Calculated properties

- BaRhBiSb (space group P4/nmm): r2SCAN+rVV10 electric field gradient (EFG) V_zz at barium nuclei -5.46 ×10²¹ V/m², barium electric field gradient (EFG) asymmetry parameter 0.00, modulus of the barium nuclear quadrupole coupling e²Qq/h 31.2 MHz, position of the highest-frequency peak in the barium NQR spectrum 15.6 MHz, electric field gradient (EFG) V_zz at rhodium nuclei -0.65 ×10²¹ V/m², rhodium electric field gradient (EFG) asymmetry parameter 0.00
- Ta6MoIr (space group I4/mmm): DFT-r2SCAN electric field gradient (EFG) V_zz at molybdenum nuclei -12.5 ×10²¹ V/m², molybdenum electric field gradient (EFG) asymmetry parameter 0.00, modulus of the molybdenum nuclear quadrupole coupling e²Qq/h 6.63 MHz, position of the highest-frequency peak in the molybdenum NQR spectrum 1.99 MHz
- O5PPt (space group #15): DFT-r2SCAN electric field gradient (EFG) V_zz at phosphorus nuclei 0.41 ×10²¹ V/m², phosphorus electric field gradient (EFG) asymmetry parameter 0.24
- ScTe2Y (space group #164): r2SCAN+rVV10 electric field gradient (EFG) V_zz at tellurium nuclei 4.14 ×10²¹ V/m², tellurium electric field gradient (EFG) asymmetry parameter 0.00
- CaMg4Zn2 (space group #166): DFT-r2SCAN electric field gradient (EFG) V_zz at calcium nuclei -1.03 ×10²¹ V/m², calcium electric field gradient (EFG) asymmetry parameter 0.00, modulus of the calcium nuclear quadrupole coupling e²Qq/h 1.02 MHz, position of the highest-frequency peak in the calcium NQR spectrum 0.219 MHz, electric field gradient (EFG) V_zz at zinc nuclei 2.53 ×10²¹ V/m², zinc electric field gradient (EFG) asymmetry parameter 0.00
- Pd8Sn2Zr (space group #12): DFT-r2SCAN electric field gradient (EFG) V_zz at zirconium nuclei -2.11 ×10²¹ V/m², zirconium electric field gradient (EFG) asymmetry parameter 0.55, modulus of the zirconium nuclear quadrupole coupling e²Qq/h 8.98 MHz, position of the highest-frequency peak in the zirconium NQR spectrum 2.56 MHz, electric field gradient (EFG) V_zz at tin nuclei 9.88 ×10²¹ V/m², tin electric field gradient (EFG) asymmetry parameter 0.82
- Mg3Ag2In3 (space group R32): DFT-r2SCAN electric field gradient (EFG) V_zz at magnesium nuclei -1.38 ×10²¹ V/m², magnesium electric field gradient (EFG) asymmetry parameter 0.47, modulus of the magnesium nuclear quadrupole coupling e²Qq/h 6.66 MHz, position of the highest-frequency peak in the magnesium NQR spectrum 1.92 MHz, electric field gradient (EFG) V_zz at silver nuclei 3.54 ×10²¹ V/m², silver electric field gradient (EFG) asymmetry parameter 0.00
- CCo4Fe2Zn2 (space group #139): DFT-r2SCAN electric field gradient (EFG) V_zz at zinc nuclei -0.14 ×10²¹ V/m², zinc electric field gradient (EFG) asymmetry parameter 0.00, modulus of the zinc nuclear quadrupole coupling e²Qq/h 0.416 MHz, position of the highest-frequency peak in the zinc NQR spectrum 0.125 MHz, electric field gradient (EFG) V_zz at carbon nuclei -0.20 ×10²¹ V/m², carbon electric field gradient (EFG) asymmetry parameter 0.00
- Cs2Lu2Sb2S (space group I4/mmm): r2SCAN+rVV10 electric field gradient (EFG) V_zz at sulfur nuclei -0.32 ×10²¹ V/m², sulfur electric field gradient (EFG) asymmetry parameter 0.00, modulus of the sulfur nuclear quadrupole coupling e²Qq/h 0.534 MHz, position of the highest-frequency peak in the sulfur NQR spectrum 0.267 MHz
- GaPdTa (space group #107): DFT-r2SCAN electric field gradient (EFG) V_zz at tantalum nuclei 12.0 ×10²¹ V/m², tantalum electric field gradient (EFG) asymmetry parameter 0.00, modulus of the tantalum nuclear quadrupole coupling e²Qq/h 923 MHz, position of the highest-frequency peak in the tantalum NQR spectrum 198 MHz, electric field gradient (EFG) V_zz at palladium nuclei -0.66 ×10²¹ V/m², palladium electric field gradient (EFG) asymmetry parameter 0.00
- HfNb3 (space group Cmcm): DFT-r2SCAN electric field gradient (EFG) V_zz at hafnium nuclei 2.54 ×10²¹ V/m², hafnium electric field gradient (EFG) asymmetry parameter 0.21, modulus of the hafnium nuclear quadrupole coupling e²Qq/h 207 MHz, position of the highest-frequency peak in the hafnium NQR spectrum 44.2 MHz
- CsLiHgF4 (space group P21/m): DFT-r2SCAN electric field gradient (EFG) V_zz at cesium nuclei 7.23 ×10²¹ V/m², cesium electric field gradient (EFG) asymmetry parameter 0.87, modulus of the cesium nuclear quadrupole coupling e²Qq/h 0.600 MHz, position of the highest-frequency peak in the cesium NQR spectrum 0.118 MHz, electric field gradient (EFG) V_zz at lithium nuclei -0.069 ×10²¹ V/m², lithium electric field gradient (EFG) asymmetry parameter 0.15